When CrMn5Fe2 [I4/mmm, #139] is calculated with DFT-r2SCAN, the plasma frequency is 2.71 eV, the rms Fermi velocity is 3.21 ×10⁵ m/s, the resistivity times mean free path is 26.5 ×10⁻¹⁶ Ω m², the lowest plasma frequency is 2.62 eV, the highest plasma frequency is 2.75 eV and the resistivity times mean free path along best axis is 26.4 ×10⁻¹⁶ Ω m².
We ran DFT-r2SCAN on BaSrSn [P-62m, #189] and found that its states at Fermi level with spin-orbit coupling is 0.016 per eV per atom.
When Mg2PdBi [P4/mmm, #123] is calculated with DFT-r2SCAN, the quadrupole coupling size (Pd) is 58.0 MHz, the highest NQR line (Pd) is 17.4 MHz, the field gradient Vzz (Bi) is -18.7 ×10²¹ V/m², the field gradient's asymmetry (Bi) is 0.00, the quadrupole coupling size (Bi) is 191 MHz and the highest NQR line (Bi) is 31.8 MHz.
When Ti8In2C3N3 [P-3m1, #164] is calculated with DFT-r2SCAN, the bulk modulus is 188 GPa.
When Sr3BiAlO6 [P2_1/c, #14] is calculated with DFT-r2SCAN, the hole mass (at 7° from a) is 0.83 m_e and the hole mass (at 7° from the normal to the ab plane) is 0.89 m_e.
When YGeS3 [P2_1/c, #14] is calculated with DFT-r2SCAN, the mean Bader basin volume (Y) is 15.3 Å³, the mean Bader basin volume (Ge) is 13.3 Å³ and the mean Bader basin volume (S) is 27.7 Å³.
We ran DFT-r2SCAN on Mo4Mn2Zn3C3 [C2/c, #15] and found that its magnetisation is 0.40 T and its spin polarisation at Fermi level is -16 %.
When ScInS3 [Cmc2_1, #36] is calculated with r2SCAN+rVV10, the mean Bader charge (Sc) is 1.90 e, the mean Bader charge (In) is 1.34 e and the mean Bader charge (S) is -1.08 e.
We ran r2SCAN + SOC on In3O4F [Cc, #9] and found that its valence spin splitting is 0.00 meV and its conduction spin splitting is 0.00 meV.
We ran DFT-r2SCAN on Mg6Pd10Cu [P-31m, #162] and found that its interband ε2 (3 eV) is 9.6 and its interband ε2 (5 eV) is 4.1.
We ran DFT-r2SCAN on PrCoSb2 [P4/nmm, #129] and found that its largest spin moment within a sphere without 4f moments is 1.41 μB.
When FrTbTe2 [R-3m, #166] is calculated with DFT-HSE06 (remark: 4f levels left out), the theoretical least direct gap is 2.36 eV, the theoretical band gap with spin-orbit coupling is 1.55 eV and the theoretical least direct gap with spin-orbit coupling is 2.04 eV.
We ran DFT-r2SCAN on Cu3Au4Al [I4/mmm] and found that its unscreened plasma energy of free electrons is 8.39 eV, its least unscreened plasma energy over polarisations is 8.34 eV, its plasmonic quality −ε1/ε2 at 633 nm is 3.1, its sunlight absorbed by an opaque piece is 20 %, its daylight through a 10 nm film is 51 % and its width of hyperbolic range is 0.00 eV.
We ran DFT-r2SCAN on La3Ni3Bi4 [I-43d, #220] and found that its states at the Fermi level per eV per atom of its element (La 5d) is 0.66, its states at the Fermi level per eV per atom of its element (La 4f) is 0.12, its states at the Fermi level per eV per atom of its element (Ni 3d) is 1.14, its states at the Fermi level per eV per atom of its element (Bi 6s) is 0.021 and its states at the Fermi level per eV per atom of its element (Bi 6p) is 0.76.
When YAg6Si2 [P4/mmm, #123] is calculated with DFT-r2SCAN, the mean Bader charge (Y) is 1.74 e, the mean Bader charge (Ag) is -0.15 e and the mean Bader charge (Si) is -0.42 e.
When Na3Nd2TmTe6 [C2/m, #12] is calculated with r2SCAN+rVV10, the electron density of states mass is 1.2 m_e, the effective density of conduction states at 300 K is 3.4e+19 per cm³, the distance to the next conduction band is 0.25 eV, the hole mass is 0.57 m_e, the hole density of states mass is 1.1 m_e and the effective density of valence states at 300 K is 2.7e+19 per cm³.
When YMn2AlO2(BO3)2 [Pc, #7] is calculated with r2SCAN+U, the largest spin moment within a sphere is 4.29 μB and the best other order less best altermagnet is -4.4 meV per magnetic atom.
When Fr2LiCeI6 [Fm-3m] is calculated with r2SCAN+U, the mean electron mass is 31.00 m_e.
When RhUS3 [Pnma, #62] is calculated with DFT-r2SCAN, the permittivity at 633 nm (ε1) is 6.8 and the permittivity at 633 nm (ε2) is 12.
We ran DFT-r2SCAN on K3Sb7O9S3 [P6_3, #173] and found that its electron mass (in the ab plane) is 2.7 m_e and its electron mass (along c) is 0.82 m_e.
When LaPd3Al5 [Cmcm, #63] is calculated with DFT-r2SCAN, the unscreened plasma energy of free electrons is 4.15 eV, the least unscreened plasma energy over polarisations is 2.74 eV, the lowest plasmon is 14.31 eV, the plasmonic quality −ε1/ε2 at 633 nm is 0.54, the sunlight absorbed by an opaque piece is 37 % and the daylight through a 10 nm film is 38 %.
We ran r2SCAN+rVV10 on C20H18N2O8 [P-1, #2] and found that its electron density of states mass is 3.1 m_e, its effective density of conduction states at 300 K is 1.4e+20 per cm³, its distance to the next conduction band is 0.86 eV, its hole mass is 16 m_e, its hole density of states mass is 11 m_e and its effective density of valence states at 300 K is 9.5e+20 per cm³.
When YCoB2 [Pnma, #62] is calculated with DFT-r2SCAN, the hole mass (along c) is 0.88 m_e, the hole mass (along b) is 1.3 m_e and the hole mass (along a) is 1.8 m_e.
We ran r2SCAN + SOC on CaSnB2S6 [R-3, #148] and found that its valence spin splitting is 0.00 meV, its valence spin splitting coefficient α is 0.00 eV Å, its conduction spin splitting is 0.00 meV and its conduction spin splitting coefficient α is 0.00 eV Å.